Computed values

With r2SCAN ΔSCF on r2SCAN+rVV10 geometries, we obtain for an N atom (bonded to 2 C, and to 2 Mo of the surface) of intact adsorbed imidazole on O-covered Mo(110) (0.50 ML, threefold sites, 2×1) (at a coverage of 0.89/nm²) (remark: its lab check passed, but had no case like this; at best metastable, as a reacted form is lower) an EB(N 1s) (EF = 0, calibrated to one experimental line) of 399.74 eV.